Computed values

In(SeO4)(OH) (Pnma) | DFT-r2SCAN | density: 4.39 g/cm³ | energy above competing phases: -14 meV/atom | cohesive energy: 3.82 eV/atom